LAK on r²SCAN geometries predicts that a Zn atom (bonded to 4 O; 3.24 Å from the defect) at interstitial H (charge +1; as a hydroxyl; nearest metals In at 2.5 Å, In at 2.6 Å, In at 2.7 Å, In at 2.8 Å and In at 3.2 Å) in amorphous In-Zn oxide (In:Zn = 5:1) (remark: such values missed their lab check; a learned potential made the glass) has a ⁶⁷Zn C_Q of -13.8 MHz.
HSE06 predicts that Hf on Zr's site next to Mg on Zr's site in monoclinic ZrO2 in P21/c (charge -1, spin 1/2, about C1 symmetry, nucleus: Zr with 7 O at 2.03 to 2.25 Å, 2.2 Å from the atom with the most spin) (remark: this charge is never the stable one; the isotropic part lacks core polarization) has an anisotropic component (A∥ − A<sub>iso</sub>)/2 of the ⁹¹Zr hyperfine tensor of 0.68 MHz.
ωB97M-V/C-PCM//B3LYP-D4 gives the aqueous oxidation of the Ge-H bond of GeH(SiH3)2-H (a cluster model of SiGe) by H2O2 with NH3 (3 further explicit waters, etchant at 1 mol/L, its parts already together, one-step oxidation) (remark: this method missed its lab check; the change with temperature is unreliable; B3LYP-D4 and ωB97M-V disagree, so the saddle may be misplaced; probably too high, as this functional overestimates saddles with a long O-O bond; ωB97M-V's barriers for Ge and SiGe are far above those from measured etch rates) a common logarithm of the transition-state theory (TST) rate per bond per second with 1 molar pre-associated etchant at 80 °C of -13.1.
r²SCAN on HSE06 geometries predicts that a cobalt substitutional (CoGe) in germanium-I (at the measured lattice, charge -1, spin 1, about C3v symmetry, nucleus: Ge with 4 Ge at 2.44 to 2.45 Å, 6.18 Å from the atom with the most spin, mean of 6 alike) (remark: sensitive to the k-mesh; the isotropic part lacks core polarization) has an isotropic hyperfine coupling A<sub>iso</sub> of the ⁷³Ge nucleus of -5.59 MHz and a ⁷³Ge anisotropic hf coupling A<sub>aniso</sub> (A∥ = A<sub>iso</sub> + 2A_aniso) of -0.33 MHz.
optB88-vdW on rev-vdW-DF2 geometries predicts that an ordered monolayer of the amine C4H11N (R-NH2 → RNH2*, R = butyl) on adsorbate-free MgO(100) (areal density 4.55 nm⁻², 2-molecule supercell) (remark: not checked against measurements) has a monolayer formation energy per molecule from the uncoated substrate and the vapor (negative values favorable) of -1.07 eV.
HSE06 predicts that a defect pair of oxygen at the carbon position and scandium at the silicon position (OC–ScSi) in 4H-silicon carbide in P6<sub>3</sub>mc, no. 186 (4H polytype, charge 0, spin 1/2, on the hexagonal site of C and the quasi-cubic site of Si, about C1 symmetry, nucleus: O with 2 Si at 1.73 Å and 1 Sc at 2.05 Å, part of the defect, 2.54 Å from the atom with the most spin) has a ¹⁷O isotropic hyperfine coupling constant of -106 MHz, an anisotropic ¹⁷O hyperfine coupling constant b (A∥ = a + 2b) of -11.2 MHz, a ¹⁷O quadrupolar coupling constant C<sub>Q</sub> of -5.39 MHz, a quadrupolar asymmetry parameter η<sub>Q</sub> of 0.24, a spin density integrated over the atom's Voronoi cell of 0.103 electrons and a s-projected spin magnetization within the atom's PAW sphere of 0.011 electrons.
HSE06 on r²SCAN geometries predicts that a Zn atom (neighbours O at 1.93, 1.94 and 2.05 Å; H at 1.62 Å; nearest metal Ga at 3.11 Å; 1.62 Å from the defect) at an O vacancy holding one H (charge -1; as H on metal; the missing O was bonded to 2 Ga and 1 Zn; nearest metals Ga at 1.5 Å, Ga at 1.7 Å, Zn at 2.3 Å, Ga at 3.2 Å and Ga at 3.3 Å) in a-In–Ga–Zn–O with cation ratio In:Ga:Zn = 1:3:2 (remark: such values missed their lab check; a learned potential made the glass; metals trap two of the electrons, and in HSE06 such forms are almost never as stable as charge +1) has a ⁶⁷Zn C_Q of 23.9 MHz and a η<sub>Q</sub> of 0.44.
HSE06 predicts that a Si dangling bond (backed by two Si and one O) near the interface of HfO2 on Si(001) (0.4 Å into the Si from interface 1, the upper (001) face of Si against HfO2, total charge 0, reaction: Si• + HCl → Si-Cl + H) (remark: one path at one site in one model; the released atom ends up bonded, not free; an end point may not be fully relaxed; the path dips below its start; the path dips below its end; the products have a lower arrangement; not checked against measurements) has an E<sub>FS</sub> − E<sub>IS</sub> of -0.69 eV.